First-principles data

Mg2ZrTiO6 (I4/m) by MACE-MPA-0 (machine-learned potential) (remark: without LO-TO splitting) → highest optical phonon frequency at Γ 885 cm-1
IrIn6Si2O8 (Fm-3m), -2.4% biaxial strain in the (001) plane by revTPSS (remark: doubtful) → average DOS within approximately ±0.4 eV of the Fermi level 0.141 states/eV per atom